Computed values

trigonal Hf6CN2 (11-20) surface in P-31m, 11.1 Å film | DFT-PBEsol | workfunction 3.31 eV
orthorhombic Sc2Si3 in Fdd2, Lu_{Sc}, 1 in 12 | DFT-HSE06 | electronic DOS in a window of about ±0.4 eV centered on the Fermi energy 0.288 states/eV per atom